Simulation summary

Q: What does r2SCAN+rVV10 give for monoclinic As3 Cd2 Sb1 Si2 (space group C2, #5)?
A: The shear modulus is 31 GPa and the Young's modulus is 81 GPa.